First-principles data

| crystal | space group | case | measured | functional | remark | result |
|---|---|---|---|---|---|---|
| Sc2O3 | Fdd2 | - | Sc2O3 (body-centred cubic, Ia-3): density = 3.864 g/cm³ | PBE+D3(BJ) | - | density 4.141 g/cm^3; mean nearest-neighbour (NN) spacing 2.063 angstrom; lattice parameter a 10.00 angstrom; unit-cell parameter b 14.55 angstrom; lattice parameter c 3.039 angstrom; mean bond length between the Sc site and its 3 nearest neighbours 2.085 angstrom |
| ordered Hf₀.₂₅Ti₀.₇₅O₂ | No. 21 | -1.2% uniaxial strain along [010] | - | LDA | - | lattice parameter a 5.378 angstrom; unit-cell parameter b 9.637 angstrom; lattice parameter c 5.385 angstrom; density 5.355 g/cm^3; mean nearest-neighbour (NN) spacing 1.925 angstrom; smallest first-neighbour distance of titanium 1.899 angstrom |
| SnGe3C4 | C2/m | - | - | PBE | - | density 5.824 g/cm^3; mean nearest-neighbour (NN) spacing 1.810 angstrom; lattice parameter a 11.55 angstrom; unit-cell parameter b 6.676 angstrom; lattice parameter c 6.864 angstrom; ∠(a, c) of the conventional cell 124.0 deg |
| fergusonite YNbO4 | C2/c | +1.5% uniaxial strain along [001] | unstrained YNbO4 (M fergusonite (monoclinic), C2/c): highest zone-centre phonon = 832 cm⁻¹ (Raman-active modes only, Raman spectroscopy) | PBEsol | without LO-TO splitting | highest-frequency Γ mode without LO–TO splitting 791 cm^-1 |